Computed values

Task: estimate the PBEsol on HSE06 geometries result for the Se_Si–Ni_i pair in Si (charge +1, spin 1/2, about Cs symmetry, nucleus: Se with 1 Ni at 2.43 Å and 4 Si at 2.46 to 2.68 Å, part of the defect, 2.49 Å from the atom with the most spin) (remark: probably depends on the cell's size; the isotropic part lacks core polarization; in a test radical the isotropic part was over 25% off the all-electron value).
Answer: isotropic ⁷⁷Se hyperfine coupling constant 1398 MHz and anisotropic ⁷⁷Se hyperfine coupling constant b (A∥ = a + 2b) -4.48 MHz

Q: What does r²SCAN give for an H atom (neighbours In at 1.77 Å (which has 4 O), In at 1.97 Å (5 O); nearest O at 2.61 and 2.70 Å) at an O vacancy holding one H (charge -1; as H on metal; the missing O was bonded to 3 In; nearest metals In at 1.9 Å, In at 2.0 Å, In at 3.4 Å, In at 3.5 Å and Zn at 3.5 Å) in amorphous ternary oxide containing indium and zinc in a mole ratio of 5 to 1 (remark: such values missed their lab check, which had only other elements; a learned potential made the glass; it may ionize in a larger cell; metals trap two of the electrons, and in HSE06 such forms are almost never as stable as charge +1)?
A: The quadrupolar coupling C_Q(²H) is 0.077 MHz and the electric field gradient asymmetry parameter is 0.13.

Task: estimate the DD-PBE0 on HSE06 geometries result for Pd_Ga in GaAs (charge 0, spin 3/2, about Td symmetry, nucleus: Ga with 4 As at 2.45 to 2.46 Å, 3.99 Å from the atom with the most spin, mean of 12 alike) (remark: the ground state is unsure; the isotropic part lacks core polarization).
Answer: isotropic hyperfine parameter a(⁶⁹Ga) 10.8 MHz and dipolar hyperfine coupling T(⁶⁹Ga) (A∥ = A_iso + 2T) 1.97 MHz

Q: What does HSE06 give for a Ga vacancy with 2 added H near the amorphous Al2O3/amorphous InGaZnO4 interface (a-InGaZnO4 side of interface 1, d = 2.2 Å) (remark: one site in one model; shallow levels aren't counted; the passivant doesn't stay bonded at the defect; includes a wider rearrangement of the stack)?
A: The stable charge state at the VBM of amorphous InGaZnO4 is 5 e and the q at EF = E_CBM of amorphous InGaZnO4 is -1 e.

Q: What does CCSD(T)//ωB97X-D3(BJ) give for the gas-phase ion-pair formation e⁻ + CuCp(PH3) → CuCp⁻ + PH3⁺ + e⁻ (remark: not checked against measurements; a structure keeps a stray imaginary mode)?
A: The minimum energy thermochemically required for the reaction at 0 K is 10.93 eV.

Task: estimate the transition-state theory on r²SCAN+rVV10 result for one Ar atom in non-crystalline Ta3N5 (at one cell's bottleneck, in a ring of 5 Ta and 5 N atoms, centred 1.58 Å from the nearest atom of the undisturbed glass, closest contact Ar to N 2.49 Å) (remark: not checked against measurements; a learned potential made the glass; bonds of the glass change; a lower path may be missing; uncertain by an order of magnitude or more; a real film may be far more permeable).
Answer: common logarithm of that cell's permeation coefficient in mol/(m s Pa) for a dilute gas at 25 °C -126.1, common logarithm of that cell's permeation coefficient in mol/(m s Pa) for a dilute gas at 200 °C -84.8 and common logarithm of that cell's permeation coefficient in mol/(m s Pa) for a dilute gas at 400 °C -63.9

Task: estimate the one-shot HSE06 on r²SCAN+rVV10 orbitals and geometries result for a free-standing (011) film of 8 cation layers cut from polar orthorhombic (Pca21) Hf0.5Zr0.5O2 (polar axis c, Hf and Zr in alternate planes, with 1 × (O replaced by NH) on each face per 37 Å² cell) (remark: not checked against measurements; includes the effect of the field from its faces' net charge; it may have no barrier to the lower form; only metastable).
Answer: surface excess energy per unit area, averaged over the top and bottom surfaces and referenced to the crystal and free NH3 and H2O at 0 K 2.072 J/m2 and energy with respect to the bulk monoclinic (P21/c) phase and isolated NH3 and H2O molecules at 0 K 671.9 meV per cation

Task: estimate the DD-PBE0 on HSE06 geometries result for a bismuth atom occupying an aluminum lattice site in sapphire (Al2O3) (charge +1, spin 1/2, about C3 symmetry, nucleus: Al with 6 O at 1.82 to 2.00 Å, 3.43 Å from the atom with the most spin, mean of 3 alike).
Answer: ²⁷Al quadrupolar coupling constant -4.70 MHz and Voronoi spin population of the atom -0.001 electrons

Q: What does rev-vdW-DF2 give for an ordered monolayer of the carboxylic acid C12H24O2 (R-COOH → RCOO* + ½ H2, R = undecyl) on bare Al(111) (4.84 molecules per nm², 1 per cell) (remark: not checked against measurements; a thicker slab binds a little more weakly)?
A: The energy of reaction per attached molecule starting from the unfunctionalised substrate and the gas (negative if downhill) is -2.61 eV and the ΔE_rxn per unit area (vs uncoated surface + gas, negative if exothermic) is -12.6 eV/nm².

Q: What does r²SCAN+rVV10//rev-vdW-DF2 give for chd adsorbed on Ir(111) precovered with 2.9 PF3 per nm² (1.03 nm² cell, chd: 1,3-cyclohexadiene) (remark: the same calculation in rev-vdW-DF2 missed its lab check on clean surfaces)?
A: The chemisorption or physisorption energy (negative if bound) is -2.72 eV and the adsorption energy penalty vs. the clean surface (positive = weaker binding) is 0.24 eV.

Task: estimate the r²SCAN result for diffusion of the interstitial C along the coincidence interface of NiAl(110) with Ru(0001) (matched at 8:15 surface cells, rotated by 30°, Ru strained by -0.2% and -2.2%) (remark: this method missed its lab check; an idealized interface).
Answer: migration barrier along [001] 1.91 eV, migration barrier along [1-10] 1.27 eV, lowest activation energy for migration along the boundary minus that in the bulk 0.84 eV and migration barrier in the easiest direction minus the bulk's, plus the segregation energy -1.53 eV

Q: What does RPBE on rescaled rev-vdW-DF2 geometries give for Si/Ti-terminated TiSi(210) with one Si atom 3.4 Å below the surface replaced by Zn (axis convention b < c < a) (remark: the same calculation in rev-vdW-DF2 missed its lab check on pure metals)?
A: The reaction energy ΔE for host + Zn(s) → Zn-substituted host + Si(s) is 1.29 eV and the energy of the impurity at this site relative to the same kind of site 5.0 Å deep (negative means more stable here) is 0.09 eV.

Q: What does r²SCAN ΔSCF on r²SCAN+rVV10 geometries give for a C atom (in a molecule with no bond to the surface; bonded to 3 H and O; C-O 1.41 Å) of intact adsorbed Hf(OMe)4 on α-cristobalite SiO2 (101) with a trimethylsiloxy grafting density of 2.4 nm⁻² and a surface OH density of 2.4 nm⁻² (adsorbed at a surface density of 0.61 × 10¹⁴ per cm²) (remark: not checked against measurements; one of several forms of this termination)?
A: The C 1s binding energy shift relative to C bonded to 3 H and O in gas-phase Hf(OMe)4 is -1.38 eV, the initial-state part of the C 1s shift (relative to C bonded to 3 H and O in gaseous Hf(OMe)4) is -0.36 eV and the final-state (screening) part of the C 1s shift (relative to C bonded to 3 H and O in gaseous Hf(OMe)4) is -1.02 eV.

Task: estimate the r²SCAN+rVV10 result for copper cluster (n = 4) on a bare monoclinic-phase WO3(001) substrate (no chemical reaction with the support) (remark: this method missed its lab check; the flat form isn't level).
Answer: energy difference between heaped or upright and flat-lying structures (former minus latter) 0.03 eV

Q: What does r²SCAN give for As_Ga in GaP (N↑ − N↓ equivalent to 1 μB at q = +1 and 0 μB at q = 0) (remark: from an extrapolated curve; such barriers missed their lab check, and real ones can be far lower)?
A: The classical barrier to electron trapping by the defect in charge state +1, from configuration-coordinate curves is 1.12 eV.

Q: What does PBEsol ΔSCF on r²SCAN+rVV10 geometries give for a surface Co atom (bonded to 9 Co, and to Br of the adsorbate; level with the adsorbate-free surface's top heavy atom; one of 6 alike) beside intact adsorbed HfBr4 on bare Co(0001) (coverage 1.19 per nm²) (remark: its lab check passed, but had no case like this; about the mean of a spin-split line)?
A: The ΔBE(Co 2p3/2) vs. the substrate peak is -0.21 eV.